## Ni4SiGe3 (Pm)
revTPSS results
density of states within about 0.2 eV of the Fermi level: 0.271 states/eV per atom

## Ta5NbC6 (#47), -1.5% biaxial strain in the (001) plane
CHGNet 0.3.0 (machine-learned potential) results
volume: 11 Å³/atom

## La2LuAl3O9 (#65), at 2.5 GPa
GGA-PBE results
volume: 11 Å³/atom

## zirconium orthogermanate (#119), at 8 GPa
GGA-PBEsol results
static dielectric constant: 12

## Li2PbO2 (#15)
PBE+rVV10L results
remark: doubtful
hole mass (harmonic mean over directions): 1.508 m_e

## Cu7In3 (#5), +1% uniaxial strain along [010]
GGA-PBE results
lattice constant a: 9.319 Å
lattice constant b: 4.847 Å
lattice constant c: 7.299 Å
density: 8.690 g/cm³
mean distance to the nearest neighbour: 2.650 Å
shortest distance from In to its first shell of neighbours: 2.674 Å

## MgHgSeTe (#156)
r²SCAN results
theoretical band gap: 0.3 eV

## Sn9Si7 (#8)
AM05 results
formation energy: 0.1 eV/atom

## Nb2Se3 (#11), -1% biaxial strain in the (001) plane
r²SCAN results
density of states within about 0.2 eV of the Fermi level: 0.466 states/eV per atom
energy relative to the unstrained cell: 1.972 meV/atom
mean in-plane stress, positive in tension: -1.296 GPa

## Ti2AuCuSi4 (#115), at 5 GPa
r²SCAN results
volume: 14 Å³/atom

## B2NP (#160)
GGA-PBE results
elastic constant C33: 596.1 GPa
elastic constant C44: 176.2 GPa

## InC (P63/mmc)
GGA-PBEsol results
volume: 16 Å³/atom